{"compound": "O vacancy near the amorphous Al2O3/amorphous InGa3Zn2O8 interface", "system": "site in the amorphous InGa3Zn2O8 film, 2.8 Å off interface 2, bonds to 3 gallium and 1 zinc", "method": "HISS", "remark": "one site in one model; a metastable level in HSE06; the glass itself may hold the carrier; the same calculation in HSE06 missed its lab check", "ε(+1/0) − E_VBM, a-InGa3Zn2O8 [eV]": 2.97}
{"compound": "V_O with added N near the a-HfO2/a-InGa3Zn2O8 interface", "system": "0.1 Å into the a-HfO2 from interface 2", "method": "HSE", "remark": "one site in one model; a metastable level; this method missed its lab check", "ε(0/-1) − E_VBM, a-InGa3Zn2O8 [eV]": 1.59}